Simulation summary

crystal  symmetry  case  expt.  functional  remark  result
fcc nickel  -  -  shear modulus 80 GPa, Young's modulus 207 GPa, C11 250 GPa (298 K)  DFT-r2SCAN  -  electronic DOS in a window of about ±0.2 eV centered on the Fermi energy 1.308 states/eV per atom; mean magnitude of the group velocity on the Fermi surface 3.362 10⁵ m/s; spin polarisation near the Fermi level -78.16 %; shear modulus (VRH average) 107.0 GPa; Young's modulus (Voigt–Reuss–Hill average) 276.4 GPa; elastic tensor component C11 310.4 GPa
Li₂Ga₂SiS₆  Cc, No. 9  constrained to the Li₂In₂SiS₆ lattice  -  DFT-PBEsol  -  elastic Debye temperature θD 314.5 K
Ni2Ge  P4/nmm  -2% biaxial strain in the (001) plane  -  DFT-r2SCAN  -  (001) out-of-plane strain 1.722 %
C2Cl4N3P  Cmcm  +1% biaxial strain in the (001) plane, other dimensions held  -  rVV10  doubtful  CBM effective mass 3.88 m₀
VTe₂ (vanadium(IV) telluride)  P6₃mc, No. 186  under 2 GPa pressure  -  rev-vdW-DF2+SOC  -  electronic DOS in a window of about ±0.2 eV centered on the Fermi energy 0.722 states/eV per atom; largest absolute orbital contribution to an atom's magnetic moment 0.010 μB
MnZn₂WO₆  P1, No. 1  parallel spins  -  DFT-PBEsol  -  a-axis lattice constant 5.195 Å; cell parameter along the b axis 5.195 Å; cell parameter along the c axis 5.522 Å; crystal density 7.134 g/cm^3; mean distance to the closest neighbouring atom 1.926 Å
Y₂NiAl₄Ge₂  I4/mmm, No. 139  biaxially strained by -1.2% in the (110) plane  -  PET-OMat-S (machine-learned potential)  -  strain energy 3.495 meV atom⁻¹; mean in-plane stress σ∥ (positive = tensile) -2.536 GPa
Pd₅Zn  C2/m, No. 12  -  -  PET-OMat-S (machine-learned potential)  -  ΔEf -0.24 eV/atom